Simulation summary

As measured, SrAl2O4 (P21) has a refractive index of 1.649 (at 589 nm, least principal value). We ran DFT (r2SCAN) on monoclinic strontium aluminate (space group P21/m, #11) and found that its lowest optical phonon at the zone centre (negative if imaginary) is 124.3 cm⁻¹, its mean electronic relative permittivity is 3.115 and its long-wavelength refractive index (mean over directions) is 1.765.
When tetragonal CaCuPtSi2 (space group I-4m2, #119) (under biaxial strain of +2.4% in the (001) plane) is calculated with HSEsol, the lowest optical phonon at the zone centre (negative if imaginary) is 73.01 cm⁻¹.
We ran DFT (PBEsol) on hexagonal tantalum diarsenide (space group P6422, #181) and found that its lowest optical phonon at the zone centre (negative if imaginary) is 67.07 cm⁻¹.
We ran DFT (PBEsol) on Ta4WV (space group P4/mmm) and found that its lowest optical phonon at the zone centre (negative if imaginary) is 50.45 cm⁻¹, its resistivity from phonons at 300 K (in the basal plane) is 14.69 μΩ cm, its resistivity from phonons at 300 K (along c) is 26.16 μΩ cm, its electron-phonon coupling constant λ is 0.758 and its electrons' mean free path at 300 K is 3.899 nm.